Simulation summary

hydroxylated α-cristobalite SiO<sub>2</sub>(101) (single silanols, 4.9 OH/nm²), band of the symmetric C-H stretch of CH3 bonded to C (4 modes per cell) at the reacting site after the step O-SiMe3* + [AlMe2(OiPr)]2 → O-Al2Me3(OiPr)2* + SiMe4 (earlier: SiMe3(NMe2) binds at O-H and loses NMe2 as HNMe2), cell covering 1.6 square nanometres / PBEsol (remark: not checked against measurements; the product may have lower forms; rough, from few k-points) / IR band intensity per simulation cell (sum over both field directions parallel to the surface) 30 km/mol
hydroxylated monoclinic HfO2(-111), with 2.3 terminal OH, 2.3 bridging OH and 2.3 H2O per nm², reaction O-H* + Hf(NEtMe)4 → O-Hf(NEtMe)3* + HNEtMe (first ligand exchange), 1.31 nm² cell / RPBE//r2SCAN+rVV10 (remark: r2SCAN+rVV10 missed its lab check on barriers; other bonds change too; the path ends above the lowest product, and the step's own rise may be far lower) / overall activation energy (maximum energy increase from any state to any later state, including desorption) 1.27 eV